crystal	system	functional	remark	atomic s spin population ρs in the PAW sphere [electrons]	l = 1 projected spin population in the atom's PAW augmentation sphere [electrons]	nd↑ − nd↓ in the atom's PAW sphere [electrons]
amorphous InZnO_x (In/Zn = 1/1)	In atom (neighbours O at 2.13, 2.14, 2.16, 2.20, 2.31 and 2.43 Å; nearest metal Zn at 3.11 Å; 4.53 Å from the defect) at an O vacancy (charge +1; the missing O was bonded to 3 In and 1 Zn; nearest metals In at 2.1 Å, In at 2.5 Å, Zn at 2.6 Å, In at 2.9 Å and Zn at 3.4 Å)	LAK on r2SCAN geometries	a learned potential made the glass; it may ionize in a larger cell; this form is never the stable one in HSE06	0.003	0.002	0.001